Computed values

Q: What does r2SCAN+rVV10 give for Zn substituting for Pt in Ti3Rh2Pt2 (C2/m) (1 in 8)?
A: The density of states within about 0.4 eV of the Fermi level is 0.763 states/eV per atom.